First-principles data

With DFT-r2SCAN, we obtain for monoclinic Pb$_{4}$SiGe$_{5}$ [Cm, no. 8] (at the lattice parameters of Sn$_{4}$SiGe$_{5}$) (remark: without LO-TO splitting) a highest zone-center phonon of 382 cm-1. Calculations on orthorhombic KGeNO [Pmmn, no. 59] with SCAN yield a calculated smallest direct gap of 1.940 eV. Calculations on tetragonal Al$_{4}$PAs$_{2}$Sb [P-42m, no. 111] (uniaxial [110] strain of +2.4%) with DFT-r2SCAN yield a lowest optical phonon at the zone centre (negative if imaginary) of 94.23 cm⁻¹, a mean lattice thermal conductivity at 300 K of 42.72 W/(m K), a lattice thermal conductivity across the c axis at 300 K of 42.21 W/(m K), a lattice thermal conductivity along the c axis at 300 K of 43.74 W/(m K) and a mean lattice thermal conductivity at 300 K with a single isotope of each element of 43.73 W/(m K). With DFT-r2SCAN, we obtain for monoclinic ZrY$_{2}$C$_{2}$N [C2/m, no. 12] a formation energy of -0.97 eV/atom. With DFT-r2SCAN, we obtain for tetragonal Cd$_{4}$MgSe$_{5}$ [I-4, no. 82] a calculated band gap of 1.47 eV. With vdW-DF-cx, we obtain for tetragonal CoTa$_{2}$ [I4/mcm, no. 140] a density of states within about 0.2 eV of the Fermi level of 0.834 states/eV per atom. Calculations on tetragonal Mg$_{3}$BeO$_{4}$ [I-42m, no. 121] with DFT-PBEsol yield a static dielectric constant of 6.8. With RS-DDH+SOC, we obtain for orthorhombic TaLaO$_{4}$ ((010) biaxial strain, ε = -1.2%) a calculated band gap of 5.41 eV. Calculations on tetragonal Al$_{4}$InCuY [P4/mmm, no. 123] with DFT-r2SCAN yield a resistivity from phonons at 300 K (in the basal plane) of 14.85 μΩ cm, a resistivity from phonons at 300 K (along c) of 25.16 μΩ cm, an electron-phonon coupling constant λ of 0.445 and an electrons' mean free path at 300 K of 8.781 nm. With HISS, we obtain for trigonal GaAl$_{2}$Sc$_{3}$N$_{6}$ [P3m1, no. 156] a calculated band gap of 4.80 eV. With DFT-PBEsol, we obtain for beta1-AlCu$_{3}$ [Fm-3m, no. 225] (uniaxial [001] strain of +2%) (remark: doubtful: the k-mesh, or the interpolation on it, may be too coarse) an energy relative to the unstrained cell of 1.059 meV/atom and a uniaxial stress, positive in tension of 0.554 GPa. Calculations on NaLi4NBr2 [R-3m] with r2SCAN+D4 (remark: doubtful: it includes the strain energy of another functional's geometry) yield a formation energy of -1.17 eV/atom. Calculations on rhombohedral AuCa$_{2}$O$_{2}$Br [R-3m, no. 166] with DFT-PBEsol yield a formation energy of -2.11 eV/atom. Calculations on trigonal ZnBaAsH [P3m1, no. 156] (at the lattice parameters of BaZnPH) with DFT-HSE06 yield a calculated smallest direct gap of 2.332 eV. With OFR2, we obtain for tetragonal Pt$_{3}$BaP [P4mm, no. 99] a formation energy of -0.79 eV/atom. Calculations on zinc-blende MgSe [F-43m] (-2.25% biaxial strain in the (110) plane) with DFT-r2SCAN (remark: without LO-TO splitting) yield a highest zone-center phonon of 284 cm-1.